Calculated properties

Compound	Space group	Theory	Rigidity modulus [GPa]	Tensile modulus [GPa]	Poisson's ratio	ρ [g/cm3]	Bulk modulus −V(∂P/∂V) [GPa]	Universal elastic anisotropy index
CoSn(PO₄)₂	P2₁/m	r2SCAN+U	44.6	103	0.16	4.28	50.0	0.36